Computed values

Q: What does GGA-PBEsol give for tetragonal Hf<sub>3</sub>Ge<sub>2</sub> (space group P4/mbm, #127)?
A: The near-Fermi-level density of states (DOS, window half-width ≈ 0.4 eV) is 0.629 states/eV per atom.

Task: estimate the PBE+D3 result for an ultrathin sheet of orthorhombic antimony selenide (Sb<sub>2</sub>Se<sub>3</sub>) (space group Pnma, #62) (1 layer thick).
Answer: cleavage energy E<sub>cl</sub> 0.42 J/m2

Q: What does r²SCAN give for Na on the Hf site in trigonal HfZrCN (space group P3m1, #156) (substituted fraction x = 1/9)?
A: The lattice parameter a is 3.212 Å, the unit cell dimension c is 5.535 Å, the mean distance between the dopant and its 6 nearest neighbours is 2.427 Å and the ΔV<sub>atom</sub>/V<sub>atom</sub> is 0.551 %.

Q: What does GGA-PBEsol give for ZnSnSb2 (space group I-42d)?
A: The heat of formation is -0.02 eV per atom.

Task: estimate the vdW-DF-cx result for Sn on the Bi site (site 3 of 5) in trigonal Bi<sub>5</sub>SbSe<sub>6</sub> (space group P3m1, #156) (substituted fraction x = 1/15) (remark: doubtful).
Answer: total spin moment per cell 0.071 μB and maximum spin magnetic moment on a single atom 0.008 μB

Task: estimate the GGA-PBE result for monoclinic ordered KCl<sub>0.6</sub>Br<sub>0.4</sub> (space group C2/m, #12).
Answer: heat of formation -1.92 eV per atom

Task: estimate the GGA-PBEsol result for the (10-10) face of NiAs-type SnCu (10.7 Å thick film) (remark: doubtful).
Answer: near-Fermi-level density of states (DOS, window half-width ≈ 0.2 eV) 0.468 states/eV per atom

Q: What does rVV10 give for an ultrathin sheet of monoclinic ordered Hf<sub>0.6</sub>Zr<sub>0.4</sub>S<sub>1.8</sub>Se<sub>0.2</sub> (space group Cm, #8) (1 layer thick)?
A: The conduction band minimum below the vacuum level is 5.30 eV.

Task: estimate the GGA-PBEsol result for tetragonal Au<sub>2</sub>CuSn (space group P4mm, #99).
Answer: near-Fermi-level density of states (DOS, window half-width ≈ 0.4 eV) 0.283 states/eV per atom

Task: estimate the HSE06@PBE result for ZnO (space group F-43m).
Answer: calculated electronic band gap 2.36 eV
Experimentally, ZnO (F-43m) has a band gap of 3.27 eV (zinc blende).

Task: estimate the GGA-PBEsol result for the (11-20) face of rhombohedral ordered Cd<sub>0.5</sub>Zn<sub>0.5</sub>Se (space group R3m, #160) (8.3 Å thick film).
Answer: mean NN distance 2.452 Å, film thickness (nucleus to nucleus) 6.930 Å and shortest interatomic contact 2.386 Å

Task: estimate the HSE result for hexagonal As1 Br2 K1 Sn2 (11-20) (space group #187) (t_film = 8.3 Å).
Answer: conduction band minimum below the vacuum level 3.32 eV

Task: estimate the GGA-PBEsol result for As on the Te site in B1 lead telluride (substituted fraction x = 1/16) (remark: doubtful).
Answer: substitutional energy 1.10 eV

Task: estimate the GGA-PBE result for a neutral missing Cl atom (next to 3 Y) in a sheet of YZrCl<sub>2</sub> (pure-element reservoirs, 36-atom supercell).
Answer: defect formation enthalpy ΔH<sub>f</sub> 3.22 eV

Task: estimate the PET-MAD-S 1.6 (machine-learned potential) result for a neutral missing Pb atom (site 1 of 4) in monoclinic Pb<sub>4</sub>SnSe<sub>4</sub>Te (space group Cm, #8) (pure-element reservoirs, 30-atom supercell).
Answer: defect formation enthalpy ΔH<sub>f</sub> 1.12 eV

Q: What does PET-OMat-S (machine-learned potential) give for tetragonal Li<sub>2</sub>MnCoAs<sub>2</sub> (space group P-4m2, #115)?
A: The G<sub>VRH</sub> is 34.19 GPa, the isotropic Young's modulus in the Voigt–Reuss–Hill (VRH) scheme is 86.40 GPa, the single-crystal elastic constant C11 is 120.7 GPa, the single-crystal elastic constant C12 is 44.04 GPa, the single-crystal elastic constant C13 is 32.29 GPa and the single-crystal elastic constant C33 is 95.32 GPa.

Q: What does LDA give for theta-Al2Cu (space group I4/mcm)?
A: The near-Fermi-level density of states (DOS, window half-width ≈ 0.2 eV) is 0.334 states/eV per atom.

Task: estimate the PBE+D3(BJ) result for trigonal TiSSe (space group P3m1, #156).
Answer: volume per atom 19.4 A^3/atom

Q: What does LDA give for monoclinic lanthanum oxide (La<sub>2</sub>O<sub>3</sub>) (space group C2/m, #12) (-2.4% biaxial strain in the (10-10) plane)?
A: The lattice parameter a is 6.915 Å, the b-axis length is 3.792 Å and the unit cell dimension c is 5.805 Å.

Q: What does GGA-PBEsol give for the (010) face of monoclinic In<sub>5</sub>Sn (space group C2/m, #12) (6.8 Å thick film)?
A: The work function is 4.08 eV.

Task: estimate the LDA result for a neutral missing Br atom in trigonal MgSn<sub>2</sub>Br<sub>6</sub> (space group P-31m, #162) (calculated in a cell of 27 atoms).
Answer: average nearest-neighbor outward relaxation at the defect site -0.215 Å and largest host-atom relaxation distance 0.470 Å

Task: estimate the GGA-PBEsol result for the (001) surface of rock-salt MgSe (space group Fm-3m) (13.6 Å film).
Answer: conduction band minimum below the vacuum level 3.51 eV

Task: estimate the PET-MAD-S 1.6 (machine-learned potential) result for tetragonal HfVGe (space group I4/mmm, #139).
Answer: heat of formation -0.67 eV per atom

Task: estimate the r²SCAN result for As on the Ge site in monoclinic ordered Ge<sub>0.125</sub>Si<sub>0.875</sub> (space group Pm, #6) (substituted fraction x = 1/4).
Answer: lattice parameter a 6.350 Å, b-axis length 3.844 Å, unit cell dimension c 6.683 Å, mean distance between the dopant and its 4 nearest neighbours 2.430 Å and ΔV<sub>atom</sub>/V<sub>atom</sub> -0.008 %